Calculated properties

CaTiO3 in the perovskite structure with 3 La and 3 Al substituting for Ca and Ti, respectively, per 8 f.u., space group P1, single quasi-random configuration, relaxed stress-free cell, referred to pseudocubic axes a ≤ b ≤ c by DFT (LDA) (remark: not checked against measurements; the perovskite cell's tilts and polarity may come from its cation order) -> average bond angle at anions shared by neighboring octahedra 159.2 deg, maximum deviation of the cell angles from 90° 0.2 deg
perovskite SrTiO3 with 4 Ca for Sr in 8 formula units, one quasi-random cell, (110) film at -2% biaxial strain, space group Pm, pseudocubic axes a ≤ b by DFT-PBEsol (remark: not checked against measurements; the perovskite cell's tilts and polarity may come from its cation order; for one orientation of the dopants) -> average bond angle at anions shared by neighboring octahedra 159.7 deg, maximum deviation of the cell angles from 90° 2.0 deg
perovskite phase of CaGeO3, Pnma (No. 62), unstressed, pseudo-cubic axes ordered a ≤ b ≤ c by DFT-PBEsol (remark: not checked against measurements) -> average bond angle at anions shared by neighboring octahedra 155.5 deg, maximum deviation of the cell angles from 90° 0.5 deg
perovskite phase of LaErO3, Pnma (No. 62), unstressed, pseudo-cubic axes ordered a ≤ b ≤ c by DFT-PBEsol (remark: not checked against measurements) -> average bond angle at anions shared by neighboring octahedra 140.1 deg, maximum deviation of the cell angles from 90° 1.9 deg
RP Sr4Zr3O10, fully relaxed, space group P21/c, axes of the ideal Ruddlesden-Popper cell with a ≤ b by DFT (LDA) (remark: not checked against measurements; the Ruddlesden-Popper cell can't hold tilts that may lower it) -> average bond angle at anions shared by neighboring octahedra 155.3 deg, maximum deviation of the cell angles from 90° 0.4 deg
perovskite SrTiO3 with 4 Sr replaced by Ca in a supercell of 8 formula units, one quasi-random cell, (110) film clamped to the lattice of SrRuO3, space group P1, pseudocubic axes a ≤ b by r²SCAN+rVV10 (remark: not checked against measurements; the perovskite cell's tilts and polarity may come from its cation order; functionals give different space groups; for one orientation of the dopants) -> average bond angle at anions shared by neighboring octahedra 161.2 deg, maximum deviation of the cell angles from 90° 0.9 deg
perovskite phase of SmAlO3, Pnma (No. 62), unstressed, pseudo-cubic axes ordered a ≤ b ≤ c by DFT-PBEsol (remark: not checked against measurements) -> average bond angle at anions shared by neighboring octahedra 157.8 deg, maximum deviation of the cell angles from 90° 0.3 deg
CaTiO3 in the perovskite structure with 2 La and 2 Al substituting for Ca and Ti, respectively, per 8 f.u., space group P1, single quasi-random configuration, relaxed stress-free cell, referred to pseudocubic axes a ≤ b ≤ c by DFT-PBEsol (remark: not checked against measurements; the perovskite cell's tilts and polarity may come from its cation order) -> average bond angle at anions shared by neighboring octahedra 157.5 deg, maximum deviation of the cell angles from 90° 0.3 deg